Compound  Space group  System  Method  Remark  Electron effective mass [m_e]
ScCuSe₂  P3m1, no. 156  -  MGGAC  -  0.74
MgSc2SiO6  R-3  -  OFR2  -  1.81
Al₄SbAs₃  Amm2, no. 38  -  PBEsol+D3(BJ)  doubtful  0.14
scandium thiophosphate  P1̄, no. 2  -2.25% biaxial strain in the (001) plane, other dimensions held  rMS-RPBEl  -  0.97
MoWO₆  R3m, no. 160  -1.5% biaxial strain in the (0001) plane  HSE06 hybrid DFT  -  0.77
Zn₃SSeTe  Imm2, no. 44  +3% uniaxial strain along [010], other dimensions held  DFT (PBEsol)  -  0.10
vacancy-ordered double perovskite Rb₂SeBr₆  -  -  HSE06 hybrid DFT  -  0.41
C₂H₈AtN  C2/m, no. 12  -  HSE06+D3  -  0.66
C4H2N10O7  Pc  at 3 GPa  rVV10  doubtful  4.57
HfCdSiO₅  C2/c, no. 15  -  r2SCAN meta-GGA  -  0.43
RhThP  F4̄3m, no. 216  -  r2SCAN+SOC  -  0.33
C6H3F3  C2/c  -  DFT-LDA  -  3.86
K₂TeCl₄Br₂  I4/mmm, no. 139  -  r2SCAN meta-GGA  -  0.51
HgCdMg₂Te₄  I4̄, no. 82  -3% biaxial strain in the (001) plane  r2SCAN meta-GGA  -  0.15
hafnium oxide  Pbca, no. 61  -  r2SCAN meta-GGA  -  0.93
W₂ZrSe₈  P3̄m1, no. 164  -  rVV10  doubtful  0.64
Zn₅Cd₂Te₇  R3m, no. 160  -  r2SCAN meta-GGA  -  0.10
Ag₃ClI₂  Imm2, no. 44  -  TASK  -  0.29
AgTlSiSe4  I-4  -  r2SCAN-L  -  0.16
C₁₂H₁₂O₄  C2/m, no. 12  at 4.5 GPa  HISS+SOC  doubtful  4.39
Bi₄La₂O₉  C2, no. 5  -  r2SCAN meta-GGA  -  1.45
HfPt2Se5Te  Cm  -  r2SCAN+rVV10  doubtful  1.08
2H-silver aluminate  -  +6.75% shear strain between [0001] and [11-20]  r2SCAN meta-GGA  -  0.51
C₄H₁₀N₄O₂  P1̄, no. 2  at 1 GPa  r2SCAN+rVV10  doubtful: the cells may differ in a second way, such as a distortion that only some of them made, so their differences needn't come from the stated change  1.71
MgZn5Se2Te4  P3m1  +2.4% biaxial strain in the (0001) plane, other dimensions held  r2SCAN meta-GGA  -  0.14
tetragonal lanthanum vanadate  I4₁/amd, no. 141  -  EV93  -  1.34
NiCs₂BrCl₅  I4mm, no. 107  +2.4% biaxial strain in the (001) plane, other dimensions held  r2SCAN meta-GGA  doubtful  1.21
Zn₂Cd₃MgS₆  P3m1, no. 156  -  HSE06 hybrid DFT  -  0.21
C₁₀H₁₂N₂  P2₁/c, no. 14  at 1 GPa  HSE06+D3(BJ)  -  1.23
La2SiBr2  P-3m1  -  r2SCAN+D3(BJ)  -  0.35
C₁₂H₁₂F₁₂  P1̄, no. 2  -  r2SCAN+rVV10  -  2.20
AgNa₅As₂S₈  Pm, no. 6  +1.5% uniaxial strain along [010], other dimensions held  DFT (PBEsol)  -  0.38